DFT results

| compound | symmetry | theory | energy of formation [eV/atom] |
|---|---|---|---|
| F6 Mg1 Sn1 | P312 | PBEsol | -2.90 |
| high-pressure orthorhombic FeP₄ | - | MACE-MPA-0 (machine-learned potential) | -0.40 |
| Al3 Ga3 In2 Sb8 | P3m1 | PBEsol | -0.08 |
| Ba2 Mn1 Mo1 O6 | P4/mmm | r2SCAN+rVV10 | -2.74 |